| Formula | Space group | Functional | Remark | Lowest optical phonon at the zone centre (negative if imaginary) [cm⁻¹] |
|---|---|---|---|---|
| Rh2PdSn | I4/mmm | PBEsol | - | 134.3 |
| KMnSbI6 | P312 | MACE-MPA-0 (machine-learned potential) | - | 24.98 |
| K2TlVSe4 | I-42m, No. 121 | PET-OMat-S (machine-learned potential) | - | 37.74 |
| Ca2ZrO4 | Pbam, No. 55 | rigid-ion Morse (force field) | - | 94.03 |
| Y2ScGa6 | P6/mmm, No. 191 | MACE-MPA-0 (machine-learned potential) | - | 39.41 |
| Sc3AsTe | P21/m | PBEsol | - | 77.62 |
| SrAuGa2Sn | Imm2, No. 44 | PBEsol | - | 39.74 |
| RhCo | P2/m, No. 10 | PET-OMat-S (machine-learned potential) | - | 102.3 |
| Ba2CdAsBi | Cmc21 | PET-MAD-S 1.6+D3(BJ) (machine-learned potential) | - | 38.89 |
| VGeSb | P4/nmm, No. 129 | PBEsol | - | 109.0 |
| Sc5Bi | Cmmm, No. 65 | MACE-MPA-0 (machine-learned potential) | - | 89.55 |
| MgZr5Zn4 | P4/mmm | PET-OMat-S (machine-learned potential) | - | 59.08 |
| BaIr2As2 | I4/mmm, No. 139 | PBEsol | - | 78.74 |
| CoCu2Al4 | R-3m, No. 166 | PBEsol | - | 68.35 |
| SrZn2P2 | I4/mmm, No. 139 | SevenNet-0 (machine-learned potential) | - | 51.31 |
| Nb4W3Mo4 | C2/m, No. 12 | PET-OMAD-S (machine-learned potential) | - | 58.03 |
| Ni6Cu3Sn2Sb | P-3m1, No. 164 | PBEsol | - | 51.43 |
| ZrWGe | Pnma, No. 62 | SevenNet-0 (machine-learned potential) | doubtful: it relaxed to a cell whose proportions differ from the given one's by over 8% | 79.16 |
| Cr3Ru | P4/mmm, No. 123 | SevenNet-l3i5 (machine-learned potential) | doubtful: it relaxed to a cell whose proportions differ from the given one's by over 8% | -81.45 |
| HfRhAs | Pnma | PBEsol | - | 81.14 |
| AgCu2Al2 | P4/mbm, No. 127 | EAM (force field) | - | 34.63 |
| Cr2WMoN4 | P-6m2, No. 187 | SevenNet-0 (machine-learned potential) | - | -26.09 |
| V5RuFe4 | P4/mmm, No. 123 | PBEsol | - | 67.05 |
| FeIr8 | I4/mmm, No. 139 | PBEsol | - | 119.4 |